TaVGe [Imma] by PBEsol => volume 14.7 Å³/atom